Simulation summary

crystal, symmetry, theory, remark, calculated energy band gap [eV]
Cs2NaCmI6, No. 225, HSE, -, 4.15
Cu2UO10As2, No. 12, HSE, -, 4.04
TmBi2O4Cl, P4/mmm, HSE, 4f levels left out, 2.47
Sr2CoOsO6, P-1, HSE, -, 1.06